Simulation summary

When ordered Hf0.2Zr0.8 (#87) is calculated with GGA-PBEsol, the resistivity ρ at 300 K is 39 uOhm cm.